{"formula": "N at the Σ13 (31-40)[0001] symmetric tilt grain boundary in hcp Ru", "case": "most stable site, one solute atom per 0.83 nm²", "xc": "DFT (r2SCAN)", "closest N-Ru separation at the solute atom [Å]": 1.97, "Bader charge of solute N [e]": -1.02, "atomic volume of the N solute (Voronoi) [Å^3]": 9.7}